According to rev-vdW-DF2, RhCl(PF3)2_ads + H_ads → Rh(PF3)2_ads + HCl_ads over MnP-type RhSi(011) with Si termination (cell axes b < a < c) has a d(Rh–Cl) at the transition state for the bond being cleaved of 2.92 Å, a TS Cl···H distance (bond formation) of 1.45 Å, a ν‡ (magnitude of the imaginary frequency, fixed slab) of 144 cm-1, a Bader charge on the adsorbate in the transition state (net) of -0.48 e and a ZPE correction to Ea,fwd of -0.09 eV.